Simulation summary

SnGeSi4C4 (Cm)
functional: PET-MAD-S 1.6 (machine-learned potential)
E_form: 0.16 eV atom⁻¹

FeCo2Ni (R3m), Ga substituting for Ni, 11.1% Ga
functional: SOGGA
DOS within ~0.4 eV of E_F: 1.135 states/eV per atom
spin polarisation near the Fermi level: -43.66 %
total spin moment m_s of the cell: 54.16 μB
largest local spin magnetic moment μ_spin: 2.281 μB

RuPdGaAl (Pmmm, no. 47), neutral antisite Ru on the Al sublattice, 32-site supercell, all Δμ = 0 relative to the elemental phases
functional: DFT-HSE06
remark: doubtful: it includes the strain energy of another functional's geometry
formation energy E_f: 3.58 eV

PdNiCuSn (Pmmm, no. 47), Ag replacing Pd, Ag doping level: 25%
functional: DFT-HSE06
DOS within ~0.4 eV of E_F: 0.334 states/eV per atom

(110)-oriented ZrRhCuIn surface (F-43m, no. 216), thickness t = 6.8 Å
functional: WC
DOS within ~0.2 eV of E_F: 0.675 states/eV per atom

Pb2HgSnTe2Se2 (P2/m, no. 10)
functional: DFT-r2SCAN
remark: doubtful: the cell and its end members may not have kept one structure
enthalpy of mixing ΔH_mix from the P2/m end members Pb2HgSnTe4 and Pb2HgSnSe4: 4.238 meV per atom

Ag2La4HgSn (Pmmm), Cd substituting for Ag (site 2 of 2), 25% Cd
functional: DFT-r2SCAN
a: 3.888 Å
length of lattice vector b: 7.727 Å
c: 7.843 Å
mean distance between the dopant and its 8 nearest neighbours: 3.383 Å
volume change per atom: 1.400 %

LaYSeS (R3m, no. 160)
functional: DFT-PBEsol
DOS within ~0.4 eV of E_F: 0.459 states/eV per atom